DFT results

Compound & Space group & System & Theory & Remark & Result \\
\hline
α-quartz SiO$_2$ & - & Mg–F defect pair (Mg$_{\mathrm{Si}}$–F$_{\mathrm{i}}$), minimum-energy configuration at every charge state & DD-r2SCAN & the supercell may bias an open shell's anisotropy; not checked against measurements & ∂E^f/∂ε$_{biax}$, (001) plane, tensile ε > 0, q = -2, E$_F$ = VBM -99 meV/%; strain sensitivity of the defect formation energy under [100] uniaxial tensile stress, signed minimum over orientations (q = -2, Fermi level at VBM) -80 meV/%; max ∂E$_{form}$/∂ε for [100] uniaxial stress, tension positive, maximum taken over orientations, charge state q = -2, ε$_F$ = VBM -21 meV/% \\
Mg1 O1 & Fm-3m & Sc–Ti defect pair (Sc$_{\mathrm{Mg}}$–Ti$_{\mathrm{Mg}}$), minimum-energy configuration at every charge state & DD-r2SCAN & the pair may not be bound; the supercell may bias an open shell's anisotropy; not checked against measurements & minimum dE_f/dε over defect orientations for biaxial tensile strain in the (001) plane, q = +2, E$_F$ at the VBM -152 meV/%; max. slope of formation energy vs. (001) biaxial tensile strain across orientational variants of the defect, q = +2, E$_F$ = VBM -122 meV/%; strain sensitivity of the defect formation energy under [110] uniaxial tensile stress, signed minimum over orientations (q = +2, Fermi level at VBM) -74 meV/%; max ∂E$_{form}$/∂ε for [110] uniaxial stress, tension positive, maximum taken over orientations, charge state q = +2, ε$_F$ = VBM -57 meV/% \\
sinoite (Si$_2$N$_2$O) & - & Al–Al defect pair (Al$_{\mathrm{Si}}$–Al$_{\mathrm{Si}}$), minimum-energy configuration at every charge state & HSEsol & the supercell may bias an open shell's anisotropy; not checked against measurements & dE_f/dε for biaxial strain in the (001) plane, tension positive, q = 0 -170 meV/%; slope of defect formation energy vs. axial tensile strain, uniaxial stress in the [100] direction, q = 0 -99 meV/% \\
monoclinic ZrO2 & P21/c & C on O's site next to La on Zr's site, in its lowest form at each charge & r²SCAN & the supercell may bias an open shell's anisotropy; not checked against measurements & dE_f/dε for biaxial strain in the (001) plane, tension positive, q = 0 -227 meV/%; slope of defect formation energy vs. axial tensile strain, uniaxial stress in the [100] direction, q = 0 -64 meV/% \\
rhombohedral perovskite LaAlO$_3$ & - & substitutional Fe impurity at the Al site (Fe$_{\mathrm{Al}}$), minimum-energy configuration at every charge state & DD-r2SCAN & rough, as the host's stress is far from linear; the spin is unsure; the supercell may bias an open shell's anisotropy; not checked against measurements & ∂E^f/∂ε$_{biax}$, (001) plane, tensile ε > 0, q = +1, E$_F$ = VBM -1 meV/%; strain sensitivity of the defect formation energy under [100] uniaxial tensile stress, signed minimum over orientations (q = +1, Fermi level at VBM) -1 meV/%; max ∂E$_{form}$/∂ε for [100] uniaxial stress, tension positive, maximum taken over orientations, charge state q = +1, ε$_F$ = VBM 1 meV/% \\
cubic Y$_2$O$_3$ & Ia-3 & Ca–vacancy defect pair (Ca$_{\mathrm{Y}}$–V$_{\mathrm{O}}$), minimum-energy configuration at every charge state & r²SCAN & the supercell may bias an open shell's anisotropy; not checked against measurements & lowest (most negative or least positive) strain derivative of the formation energy among defect orientations, (001) biaxial tension, q = 0 -24 meV/%; upper bound over defect orientations of the formation energy change per unit tensile biaxial strain in the (001) plane, defect charge 0 -20 meV/%; minimum ∂E$_{form}$/∂ε over orientations, uniaxial tension along [110] with lateral relaxation, charge state 0 -13 meV/%; highest slope of formation energy vs. tensile strain among defect orientations, uniaxial stress along [110], charge 0 -3 meV/% \\
α-Al$_2$O$_3$ & R-3c & Y–O defect pair (Y$_{\mathrm{Al}}$–O$_{\mathrm{i}}$), minimum-energy configuration at every charge state & HSE & the supercell may bias an open shell's anisotropy; not checked against measurements & ∂E^f/∂ε$_{biax}$, (001) plane, tensile ε > 0, q = +1, E$_F$ = VBM -582 meV/%; strain sensitivity of the defect formation energy under [100] uniaxial tensile stress, signed minimum over orientations (q = +1, Fermi level at VBM) -238 meV/%; max ∂E$_{form}$/∂ε for [100] uniaxial stress, tension positive, maximum taken over orientations, charge state q = +1, ε$_F$ = VBM -153 meV/% \\
beta-Ga2O3 & C2/m & Ca on Ga's site next to Cl on O's site, in its lowest form at each charge & DD-r2SCAN & the supercell may bias an open shell's anisotropy; not checked against measurements & ∂E^f/∂ε$_{biax}$, (001) plane, tensile ε > 0, q = +2, E$_F$ = VBM -344 meV/%; ∂E$_{form}$/∂ε for [100] uniaxial loading with free lateral relaxation, tensile strain positive, charge +2, Fermi energy at the VBM -72 meV/% \\